Calculated properties

Formula; Space group; Case; Method; Average DOS within approximately ±0.4 eV of the Fermi level [states/eV per atom]
Al2Ag3La; P6/mmm; Au substituting for Ag (Au_Ag), doped with 5.56% gold; GGA-PBEsol; 0.572